Simulation summary

Q: What does r2SCAN+rVV10 give for monoclinic C7H5ClN4O in No. 14?
A: The Cl quadrupolar coupling constant CQ (absolute value) is 78.9 MHz and the highest zero-field quadrupole resonance frequency of the Cl nuclei is 39.5 MHz.

Q: What does r²SCAN give for orthorhombic ScZrPdAu in No. 25?
A: The Zr quadrupolar coupling constant CQ (absolute value) is 4.68 MHz and the highest zero-field quadrupole resonance frequency of the Zr nuclei is 1.29 MHz.

Q: What does r²SCAN give for cubic Mg17Ga12 in No. 217?
A: The nearest-neighbour Ga–Ga distance is 2.65 Å, the shortest Mg–Ga distance is 2.82 Å and the nearest-neighbour Mg–Mg distance is 3.05 Å.

Task: estimate the r²SCAN result for monoclinic La4Co2Ni5 in No. 10.
Answer: lanthanum 5d occupation number per atom 2.4, La 5d-band center vs. EF (occupied states) -2.38 eV, lanthanum 4f occupation number per atom 0.2, La 4f-band center vs. EF (occupied states) -1.65 eV, cobalt 3d occupation number per atom 7.8 and Co 3d-band center vs. EF (occupied states) -2.23 eV

Q: What does r²SCAN give for triclinic Pr2MoB2O9 in No. 2?
A: The average Bader volume of Pr is 16.7 Å^3, the average Bader volume of Mo is 10.6 Å^3, the average Bader volume of B is 1.5 Å^3 and the average Bader volume of O is 14.9 Å^3.

Q: What does r²SCAN give for orthorhombic Ca3ZnIn in No. 63?
A: The In quadrupolar coupling constant CQ (absolute value) is 38.2 MHz and the highest zero-field quadrupole resonance frequency of the In nuclei is 6.36 MHz.

Q: What does r2SCAN+rVV10 give for C9H13EuN4O9 in P-1?
A: The elastic tensor component C45 is 1.6 GPa, the elastic tensor component C46 is 6.6 GPa and the elastic tensor component C56 is 1.7 GPa.

Q: What does HSE06 give for cubic Rb4LiMn3F12 in No. 229?
A: The calculated band gap Eg is 0.00 eV.

Task: estimate the r²SCAN result for tetragonal BiPaV2O8 in No. 119.
Answer: g(EF) 0.12 per eV per atom

Task: estimate the r²SCAN result for tetragonal MgTiIrPt in No. 119.
Answer: unscreened free-electron (Drude) plasma energy 4.69 eV, minimum unscreened plasma energy over polarizations 1.49 eV, lowest plasmon energy 17.85 eV, solar absorptance at zero transmittance 40 %, T_vis of a 10 nm film 19 % and hyperbolic bandwidth 0.17 eV

Task: estimate the HSE06 result for triclinic (NH4)2Mn(H2P2O7)2·2H2O in No. 2.
Answer: calculated direct gap Eg^dir 5.23 eV

Task: estimate the r2SCAN+rVV10 result for CsRhIrSb2 in I-4m2.
Answer: antimony 5s occupation number per atom 1.7, Sb 5s-band center vs. EF (occupied states) -10.07 eV, antimony 5p occupation number per atom 3.5 and Sb 5p-band center vs. EF (occupied states) -3.72 eV

Q: What does r2SCAN+rVV10 give for BiCuSe3 in C2/m?
A: The average Bader charge of Bi is 1.10 e, the average Bader charge of Cu is 0.50 e and the average Bader charge of Se is -0.54 e.

Task: estimate the r²SCAN result for monoclinic BaPd2Si2 in No. 15.
Answer: average Bader charge of Ba 1.32 e, average Bader charge of Pd -0.97 e and average Bader charge of Si 0.31 e

Q: What does r²SCAN give for tetragonal SrPd9Ge2 in No. 141?
A: The σ_abs/V for a small spherical nanoparticle in water at λ = 400–700 nm is 16 μm²/μm³ and the σ_abs/V for a small spherical nanoparticle in water at λ = 700–1350 nm is 5.1 μm²/μm³.

Task: estimate the r2SCAN+U+rVV10 result for orthorhombic MnC2O4·3H2O in No. 54.
Answer: average Bader volume of Mn 10.5 Å^3, average Bader volume of H 1.8 Å^3, average Bader volume of C 4.5 Å^3 and average Bader volume of O 17.2 Å^3

Q: What does r²SCAN give for rhombohedral YCuZn6 in No. 166?
A: The yttrium 4d occupation number per atom is 2.8, the Y 4d-band center vs. EF (occupied states) is -1.86 eV, the copper 3d occupation number per atom is 9.8, the Cu 3d-band center vs. EF (occupied states) is -3.43 eV, the zinc 3d occupation number per atom is 10 and the Zn 3d-band center vs. EF (occupied states) is -7.67 eV.

Q: What does r2SCAN+rVV10 give for tetragonal Ba2CdZnSb2F2 in No. 115?
A: The N(EF) with SOC is 0.013 per eV per atom.

Q: What does r²SCAN give for orthorhombic K2Cd2(SO4)3?
A: The potassium 3p occupation number per atom is 6.0, the VBM-referenced center of mass of the occupied K 3p partial DOS is -10.97 eV, the cadmium 4d occupation number per atom is 10, the VBM-referenced center of mass of the occupied Cd 4d partial DOS is -5.86 eV, the sulfur 3p occupation number per atom is 1.2 and the VBM-referenced center of mass of the occupied S 3p partial DOS is -5.90 eV.

Task: estimate the r²SCAN result for Mg4Sb2O9 in P-1.
Answer: cell volume per atom 10.9 A^3/atom

Task: estimate the r2SCAN+rVV10 result for orthorhombic SrY4Te6 in No. 63.
Answer: average Bader charge of Sr 1.49 e, average Bader charge of Y 1.74 e and average Bader charge of Te -1.41 e

Q: What does r²SCAN give for monoclinic LiEu2Si3 in No. 12?
A: The g(EF) is 0.54 per eV per atom.

Q: What does r2SCAN+rVV10 give for trigonal Tl2SnTeO6 in No. 163?
A: The in-plane electron effective mass m*ab is 2.5 mₑ and the me* along c is 0.73 mₑ.

Q: What does r²SCAN give for monoclinic Ac2Fe2Ge2C in No. 12?
A: The Fermi-level DOS projected onto Ac 6d orbitals (per eV per Ac atom) is 0.10, the Fermi-level DOS projected onto Ac 5f orbitals (per eV per Ac atom) is 0.025, the Fermi-level DOS projected onto Fe 3d orbitals (per eV per Fe atom) is 0.16, the Fermi-level DOS projected onto Ge 4s orbitals (per eV per Ge atom) is 0.006, the Fermi-level DOS projected onto Ge 4p orbitals (per eV per Ge atom) is 0.080 and the Fermi-level DOS projected onto C 2p orbitals (per eV per C atom) is 0.034.

Q: What does r2SCAN+rVV10 give for triclinic C10H12Br4Cl2CuN2O in No. 2?
A: The chlorine 3p occupation number per atom is 5.0 and the VBM-referenced center of mass of the occupied Cl 3p partial DOS is -3.73 eV.

Task: estimate the r²SCAN result for Nb6RhSn in Pm-3.
Answer: Fermi-level DOS projected onto Nb 4d orbitals (per eV per Nb atom) 1.48, Fermi-level DOS projected onto Rh 4d orbitals (per eV per Rh atom) 1.26, Fermi-level DOS projected onto Sn 5s orbitals (per eV per Sn atom) 0.038 and Fermi-level DOS projected onto Sn 5p orbitals (per eV per Sn atom) 0.23

Q: What does r²SCAN give for Nb6IrGa in Pm-3?
A: The average Bader charge of Nb is 0.52 e, the average Bader charge of Ir is -2.20 e and the average Bader charge of Ga is -0.94 e.

Q: What does r²SCAN give for triclinic Sr2Cu(HSeO3)2(SeO3)2 in No. 2?
A: The compression modulus is 39 GPa.

Q: What does r²SCAN give for tetragonal La2AuSn8 in No. 123?
A: The N(EF) with SOC is 0.50 per eV per atom.

Q: What does HSE06 give for NiPdPt2O6 in Cmmm?
A: The calculated direct gap Eg^dir is 2.24 eV and the calculated SOC-corrected band gap is 2.11 eV.

Q: What does r²SCAN give for orthorhombic Sc3Ni4Ge4 in No. 71?
A: The net magnetization is 0.00 μB per atom.

Task: estimate the r²SCAN result for monoclinic FeGeSe in No. 14.
Answer: iron 3d occupation number per atom 7.0, VBM-referenced center of mass of the occupied Fe 3d partial DOS -1.23 eV, germanium 4s occupation number per atom 1.6, VBM-referenced center of mass of the occupied Ge 4s partial DOS -7.86 eV, germanium 4p occupation number per atom 2.5 and VBM-referenced center of mass of the occupied Ge 4p partial DOS -3.13 eV